## YVCu2Te4 in P2/m
PET-OMat-S (machine-learned potential) results
bulk modulus B: 44 GPa

## ordered Sr0.5Ca0.5Sc2O4 in No. 216
r²SCAN+D3(BJ) results
reciprocal of the direction-averaged inverse hole effective mass: 1.587 m_e
highest Γ-point phonon frequency of the simulation cell: 655.3 1/cm
excess enthalpy over a mechanical mixture of Fd-3m CaSc2O4 and Fd-3m SrSc2O4: 3.574 meV atom⁻¹

## W8Al3C in No. 89
HSE06 results
volume per atom: 14.3 A^3/atom

## LiYPdGe in F-43m
PBEsol results
remark: without LO-TO splitting
highest-frequency Γ mode without LO–TO splitting: 344 1/cm

## ordered Sr0.5Ca0.5F in No. 166
PBEsol results
remark: doubtful
avg. Fermi velocity v_F: 2.722 10⁵ m/s

## MoCu3 in No. 59
HSE06 results
volume per atom: 12.7 A^3/atom

## Na2AsPS4 in No. 1, +1% strain applied along the [001] axis
r2SCAN results
total (electronic + ionic) dielectric constant: 7.4

## NaTaOCl4 in No. 5
rVV10 results
shortest O–X distance (X in the first shell): 1.898 Å
longest O bond length in the first coordination shell: 1.982 Å

## Ba2Bi3 in Immm, +2% biaxial strain in the (001) plane
LDA results
density of electronic states g(E) within roughly 0.2 eV on either side of the Fermi level: 0.519 states/eV per atom

## ordered Cd0.25Zn0.75S in No. 160, P = 3 GPa
Stillinger-Weber (force field) results
min. optical phonon freq. at Γ (imag. as negative): 69.77 1/cm

## Hf2SnS2Se4 in No. 156, +2% [11-20] uniaxial strain, lateral dimensions fixed
DD-r²SCANH+SOC results
calculated energy gap: 1.13 eV

## SrCaPt2Al in No. 44
r2SCAN results
density of electronic states g(E) within roughly 0.2 eV on either side of the Fermi level: 0.352 states/eV per atom

## Ti6Ru2CoNiCu2 in No. 107
HSE06 results
calculated energy gap: 0.00 eV

## BaSrAgGe in No. 160
HISS results
density of electronic states g(E) within roughly 0.2 eV on either side of the Fermi level: 0.543 states/eV per atom
avg. Fermi velocity v_F: 2.970 10⁵ m/s

## Ir3SnPb2 in No. 155
PBEsol results
density of electronic states g(E) within roughly 0.4 eV on either side of the Fermi level: 0.538 states/eV per atom
polycrystalline shear modulus in the Voigt-Reuss-Hill approximation: 53.03 GPa
Young's modulus (Voigt–Reuss–Hill average): 142.6 GPa
highest Γ-point phonon frequency of the simulation cell: 186.6 1/cm
excess enthalpy over a mechanical mixture of P63/mmc IrSn and P63/mmc IrPb: 2.455 meV atom⁻¹
Poisson's ratio (Hill): 0.345

## V5Ru in No. 65, -0.75% biaxial strain parallel to (100)
HSE06 results
density of electronic states g(E) within roughly 0.2 eV on either side of the Fermi level: 0.656 states/eV per atom
total energy per atom referenced to zero strain: 1.308 meV atom⁻¹
average in-plane stress (tensile positive): -2.427 GPa

## Cu2ZnI4 in No. 111
LDA results
C33: 44.62 GPa
C44: 22.88 GPa
Poisson's ratio (Hill): 0.297
isotropic aggregate V_P: 3.049 km s⁻¹
transverse sound velocity v_t of the polycrystalline aggregate: 1.638 km s⁻¹
Debye temperature from elastic constants: 178.3 K

## AlBN2 in No. 156, P = 5 GPa
PBEsol results
min. optical phonon freq. at Γ (imag. as negative): 301.0 1/cm
mean κ_lat (T = 300 K): 46.77 W/(m·K)
κ_ph(300 K) perpendicular to the c axis: 42.07 W/(m·K)
lattice contribution to the c-axis thermal conductivity at 300 K: 56.18 W/(m·K)
Tr(κ_L)/3 at 300 K with zero isotopic mass variance: 47.32 W/(m·K)

## Fr2KYI6 in No. 225
r2SCAN results
remark: without LO-TO splitting
highest-frequency Γ mode without LO–TO splitting: 166 1/cm

## Ta2PtGa3 in No. 166, in the unit cell of Ta2PtCu3
PET-OMat-S (machine-learned potential) results
remark: without LO-TO splitting
highest-frequency Γ mode without LO–TO splitting: 399 1/cm

## HfNi3Zn4 in No. 139, in the unit cell of HfTi3Zn4
LDA results
density of electronic states g(E) within roughly 0.2 eV on either side of the Fermi level: 1.076 states/eV per atom
highest spin magnetic moment among all atomic sites: 0.000 μB

## Ba3In3Ge2SbO14 in No. 150
r2SCAN results
remark: without LO-TO splitting
highest-frequency Γ mode without LO–TO splitting: 798 1/cm

## Sc2S2Te in No. 71, +1.5% biaxial strain parallel to (100)
M08-HX results
calculated energy gap: 3.83 eV

## B5P2AsBi2 in No. 5
r2SCAN results
shortest Bi–X distance (X in the first shell): 2.315 Å
longest Bi bond length in the first coordination shell: 2.349 Å